DFT results

reduced-density amorphous InGaZnO4 (ρ = 4.75 g cm⁻³), Zn atom (bonded to 4 O; 3.25 Å from the defect) at an O vacancy (charge 0; the missing O was bonded to 2 In and 1 Ga; nearest metals Ga at 1.9 Å, In at 1.9 Å, In at 2.4 Å, Zn at 3.3 Å and Zn at 3.4 Å)
functional: HSE06 on r2SCAN geometries
remark: such values missed their lab check; a learned potential made the glass; the structure isn't a minimum in HSE06
⁶⁷Zn C_Q: 39.3 MHz